formula	space group	functional	remark	mixing enthalpy with respect to Pm Pt$_{2}$S$_{2}$SeTe and Pm Sn$_{2}$S$_{2}$SeTe [meV atom⁻¹]
triclinic SnPtS$_{2}$SeTe	P1	DFT (LDA)	doubtful: it includes the strain energy of another functional's geometry	-5.719